DFT results

Crystal, Space group, Case, Method, Sn isomer shift δ (vs. CaSnO₃ or SnO₂) [mm/s], Nuclear quadrupole splitting of Sn [mm/s], tin electric field gradient (Vzz) [×10²¹ V/m²], EFG asymmetry parameter η at the Sn site
LiCaSnN, I4mm, Mössbauer signal from 119Sn nuclei, r2SCAN, 2.05, 1.10, -13.2, 0.00
Mg₂TiRh₄Sn, P4/mmm, Mössbauer signal from 119Sn nuclei, r2SCAN, 1.25, -0.01, 0.133, 0.00
La₅Al₂Sn, I4/mcm, Mössbauer signal from 119Sn nuclei, r2SCAN, 1.81, 0.38, -4.53, 0.00
TlCu₂SnF₈, P1̄, Mössbauer signal from 119Sn nuclei, r2SCAN, -0.17, 0.33, -3.80, 0.62
ScNiSn₂, Cmcm, Mössbauer signal from 119Sn nuclei, r2SCAN, 1.89, -1.38, 15.8, 0.57
Sr₃SnBr₈, C222, Mössbauer signal from 119Sn nuclei, r2SCAN+rVV10, 4.25, -0.09, 1.06, 0.23
PtCrSnO6, P42nm, 119Sn Mössbauer spectrum, r2SCAN, 0.17, -0.58, 6.72, 0.46
Y₄Pt₃Sn, Pmm2, Mössbauer signal from 119Sn nuclei, r2SCAN, 1.84, -0.30, 3.35, 0.68